First-principles data

When a 2D slab of CdBrI (biaxial in-plane strain ε = +0.8%) is calculated with PET-OMat-S (machine-learned potential), the lowest optical phonon at the zone centre (negative if imaginary) is 55.31 cm⁻¹.
We ran PBE+D3(BJ) on LiH2N (Pccn) and found that its lowest optical phonon at the zone centre (negative if imaginary) is 105.4 cm⁻¹, its mean electronic relative permittivity is 2.978 and its long-wavelength refractive index (mean over directions) is 1.726.
When RbN2 (I4/mmm) (-0.75% biaxial strain in the (100) plane) is calculated with r²SCAN, the lowest optical phonon at the zone centre (negative if imaginary) is 169.7 cm⁻¹.
When cubic copper nitride is calculated with AM05, the lowest optical phonon at the zone centre (negative if imaginary) is 72.40 cm⁻¹.
When ordered Ga0.6In0.4Sb (R3m) is calculated with PET-OMAD-S (machine-learned potential), the lowest optical phonon at the zone centre (negative if imaginary) is 26.94 cm⁻¹.
When BaCdSn2 (Amm2) is calculated with PET-MAD-S 1.6 (machine-learned potential), the lowest optical phonon at the zone centre (negative if imaginary) is 18.00 cm⁻¹.
We ran LDA on ordered In0.5Ga0.5P (P3m1) and found that its lowest optical phonon at the zone centre (negative if imaginary) is 60.01 cm⁻¹.
We ran PBEsol on cubic lanthanum gallate (at 4 GPa) and found that its lowest optical phonon at the zone centre (negative if imaginary) is 89.21 cm⁻¹.